Calculated properties

SCAN+rVV10 predicts that RaTe [Fm-3m] has a volume per atom of 46.9 A^3/atom.
MS0 gives a C dopant on a N site (site 2 of 3) in Cr<sub>3</sub>N<sub>2</sub> [C2/m] (substituted fraction x = 1/18) (remark: doubtful: it includes the strain energy of another functional's geometry) a substitutional energy of 0.92 eV.
PBEsol+SOC gives the (101) surface of BaYCo4P4 [P4/mmm] (3.5 Å film) a DOS near E<sub>F</sub> (about ±0.2 eV) of 0.871 states/eV per atom, a max. atomic spin moment m<sub>s</sub> of 0.597 Bohr magnetons and a maximum absolute local orbital moment of 0.057 Bohr magnetons.
rev-vdW-DF2 gives a (101)-oriented surface of CuSr<sub>2</sub> [I4/mcm] (5.1 Å thin film) (remark: doubtful: it includes the strain energy of another functional's geometry) a surface energy σ of 0.47 J m⁻².
HSE06 hybrid DFT gives a (101)-oriented surface of Al<sub>4</sub>RhY<sub>2</sub>Ge<sub>2</sub> [I4/mmm] (8.1 Å thin film) a DOS near E<sub>F</sub> (about ±0.2 eV) of 0.497 states/eV per atom.
PET-OMat-S (machine-learned potential) gives Zn<sub>2</sub>AuY<sub>3</sub> [P-3m1] a volume per atom of 23.0 A^3/atom.
r2SCAN meta-GGA gives PdIn4 [P4/nbm] a DOS near E<sub>F</sub> (about ±0.2 eV) of 0.367 states/eV per atom.
DFT (PBEsol) predicts that a (001) surface slab of ScTbGe (ca. 8 Å thick) has a DOS spin polarization near E<sub>F</sub> of -66.64 % and a max. atomic spin moment m<sub>s</sub> of 5.749 Bohr magnetons.
SevenNet-0 (machine-learned potential) gives KICl<sub>2</sub> [P6<sub>3</sub>/mmc] (remark: doubtful: it relaxed to a cell whose proportions differ from the given one's by over 8%) a bulk modulus B of 10 GPa.
DFT (PBEsol) gives CaAs<sub>2</sub> [P2<sub>1</sub>/m] a bulk modulus B of 50 GPa.
TASK predicts that the (11-20) surface of CsErS2 [R-3m] (4.0 Å film) has a max. atomic spin moment m<sub>s</sub> of 2.882 Bohr magnetons.
r2SCAN meta-GGA gives a Te dopant on a P site in Ba<sub>5</sub>SbP<sub>2</sub> [Fmmm] (substituted fraction x = 1/8) a substitutional energy of -0.45 eV.